DFT results

Ag4BiSb [F-43m] / r2SCAN / unit cell dimension a 7.989 angstrom
gamma-pentaniobium trisilicide, Pb-for-Si substitution, 1-in-12 replacement / r2SCAN / unit cell dimension a 7.595 angstrom / lattice parameter c 5.286 angstrom / average bond length at the dopant site (11 nearest neighbors) 2.920 angstrom / volumetric strain based on volume per atom 2.236 %
CaZnF5 [C2/c], Hg substituting for Zn, 1 in 4 / r2SCAN / unit cell dimension a 8.980 angstrom / b lattice parameter 6.487 angstrom / lattice parameter c 7.818 angstrom / average bond length at the dopant site (6 nearest neighbors) 2.094 angstrom / volumetric strain based on volume per atom 3.271 %
Nb3B4 [C2/m], vanadium-for-Nb substitution (7-fold site), 1-in-15 replacement / r2SCAN / unit cell dimension a 4.543 angstrom / b lattice parameter 14.04 angstrom / lattice parameter c 3.134 angstrom / average bond length at the dopant site (7 nearest neighbors) 2.362 angstrom / volumetric strain based on volume per atom -1.165 %
Pt2B [P6_3/mmc], Hf-for-Pt substitution, 25% Hf doping / r2SCAN / unit cell dimension a 3.093 angstrom / lattice parameter c 10.06 angstrom / average bond length at the dopant site (3 nearest neighbors) 2.512 angstrom / volumetric strain based on volume per atom 8.736 %
tetragonal scheelite BiVO4 [I41/a] / r2SCAN / unit cell dimension a 5.121 angstrom / lattice parameter c 11.62 angstrom [measured: a = 5.147, c = 11.722 Å (tetragonal scheelite type)]
InAlPSb [Pmc2_1], Ge-for-Sb substitution, 1-in-8 replacement / r2SCAN / unit cell dimension a 4.108 angstrom / b lattice parameter 7.402 angstrom / lattice parameter c 7.031 angstrom / average bond length at the dopant site (4 nearest neighbors) 2.547 angstrom / volumetric strain based on volume per atom -1.502 %
Co2ZrSi2 [I4/mmm], W substituting for Zr, 1 in 5 / r2SCAN / unit cell dimension a 3.678 angstrom / lattice parameter c 9.628 angstrom / average bond length at the dopant site (16 nearest neighbors) 2.926 angstrom / volumetric strain based on volume per atom -1.957 %
Ba2SrAg [R3m] / r2SCAN / unit cell dimension a 4.622 angstrom / lattice parameter c 34.33 angstrom
ZrV2B2 [I4/mmm] / r2SCAN / unit cell dimension a 3.417 angstrom / lattice parameter c 9.967 angstrom
AuGaS2 [R-3m], As-for-S substitution, 1-in-14 replacement / r2SCAN / unit cell dimension a 3.618 angstrom / lattice parameter c 21.61 angstrom / average bond length at the dopant site (4 nearest neighbors) 2.457 angstrom / volumetric strain based on volume per atom 1.220 %
CoCu3Al4 [P4/mmm], Hg-for-Al substitution (next to 6 Al and 8 Cu), 1-in-16 replacement / r2SCAN / unit cell dimension a 2.915 angstrom / lattice parameter c 11.98 angstrom / average bond length at the dopant site (14 nearest neighbors) 2.821 angstrom / volumetric strain based on volume per atom 1.657 %
In2GaN3 [C222_1] / r2SCAN / unit cell dimension a 4.856 angstrom / b lattice parameter 14.40 angstrom / lattice parameter c 4.824 angstrom
Ta3W3Mo2 [Amm2] / r2SCAN / unit cell dimension a 4.531 angstrom / b lattice parameter 9.072 angstrom / lattice parameter c 6.404 angstrom
BaSr3Sb2O [I4mm] / r2SCAN / unit cell dimension a 5.021 angstrom / lattice parameter c 17.83 angstrom / mass density 4.874 g/cm³ / average nearest-neighbor distance ⟨d_NN⟩ 2.921 angstrom / minimum atomic pair distance r_min 2.524 angstrom
Ba4Nb2O9 [P6_3/m] / r2SCAN / unit cell dimension a 6.089 angstrom / lattice parameter c 16.55 angstrom
YCuMnGe2 [I-4m2] / r2SCAN / unit cell dimension a 4.053 angstrom / lattice parameter c 10.62 angstrom
Mg3Zn9Al2 [Immm] / r2SCAN / unit cell dimension a 4.141 angstrom / b lattice parameter 9.473 angstrom / lattice parameter c 11.71 angstrom / mass density 5.173 g/cm³ / average nearest-neighbor distance ⟨d_NN⟩ 2.597 angstrom / minimum atomic pair distance r_min 2.458 angstrom
Mg2AuIn [P4/mmm], Cu substituting for Mg, 1 in 16 / r2SCAN / unit cell dimension a 3.305 angstrom / lattice parameter c 7.241 angstrom / average bond length at the dopant site (13 nearest neighbors) 3.023 angstrom / volumetric strain based on volume per atom -1.893 %
4H-NbSe2 [P-6m2], W substituting for Nb (site 3 of 3), 1 in 12 / r2SCAN+D3(BJ) / unit cell dimension a 3.448 angstrom / average bond length at the dopant site (6 nearest neighbors) 2.549 angstrom / volumetric strain based on volume per atom -0.706 %
Ga3NPAs [P3m1], Si-for-As substitution (site 1 of 2), 1-in-8 replacement / r2SCAN / unit cell dimension a 3.685 angstrom / lattice parameter c 18.20 angstrom / average bond length at the dopant site (4 nearest neighbors) 2.342 angstrom / volumetric strain based on volume per atom -0.494 %
Pd13Te3 [Fd-3m], Br-for-Te substitution (site 2 of 2), 1-in-6 replacement / r2SCAN / unit cell dimension a 12.79 angstrom / average bond length at the dopant site (8 nearest neighbors) 2.764 angstrom / volumetric strain based on volume per atom -0.023 %
ZrPdGe [Pnma], Al-for-Ge substitution, 1-in-8 replacement / r2SCAN / unit cell dimension a 6.711 angstrom / b lattice parameter 3.969 angstrom / lattice parameter c 7.744 angstrom / average bond length at the dopant site (9 nearest neighbors) 2.714 angstrom / volumetric strain based on volume per atom 0.312 %
Rb2PdI2Br4 [I4/mmm], Se-for-Br substitution, 1-in-16 replacement / r2SCAN / unit cell dimension a 8.347 angstrom / lattice parameter c 9.003 angstrom / average distance from the dopant site to its nearest neighbor 2.438 angstrom / volumetric strain based on volume per atom -0.558 %